DFT results

crystal; symmetry; system; functional; remark; work function [eV]
Mg3YZn3; P63/m; (0001) surface, 9.1 Å film; HSE06; -; 3.65
W2IrRh (100); I4/mmm; 3.9 Å film; HSEsol; doubtful; 4.63
CaY4Rh5; P4/mmm; (110) surface, 9.6 Å film; PBEsol; -; 3.57
TaRhNiCu (100); I-4m2; 3.8 Å film; PBEsol; -; 4.94